First-principles data

## Si(110) surface with each topmost Si atom bonded to one F atom, etch step (*Si)(*SiF)2SiF + H2O(g) + H2O(g) → (*Si)(*SiF)2Si(OH) + HF(g) + H2O(g) (H2O replacing F, with a second H2O as the proton's relay), in-plane cell area of 1.25 nm²
r2SCAN+rVV10 results
remark: its k-points omit Γ, so the gap may be too wide
lowest unoccupied energy level of the slab relative to vacuum after the reaction step and removal of any gaseous product: -4.90 eV

## α-cristobalite SiO2(101) with 4.9 single silanols per nm², etch step (*O)3Si(CH3) + H(g) → (*O)3Si(CH2•) + H2(g) (H• taking H), 1.63 nm² cell
HSE06-D3(BJ)//r2SCAN+rVV10 results
lowest unoccupied energy level of the slab relative to vacuum after the reaction step and removal of any gaseous product: -2.92 eV